{"formula": "Y2S", "sg": "P4/nmm", "xc": "r²SCAN+rVV10", "remark": "metallic, and in good metals electrons carry most of the heat", "electronic thermal conductivity by Wiedemann Franz at 300 K (r2SCAN) [W/(m K)]": 13, "bulk over shear modulus": 1.55, "longitudinal sound speed [km/s]": 5.37, "transverse sound speed [km/s]": 3.17, "mean sound speed [km/s]": 3.51, "Debye temperature [K]": 354, "minimum lattice thermal conductivity [W/(m K)]": 0.75}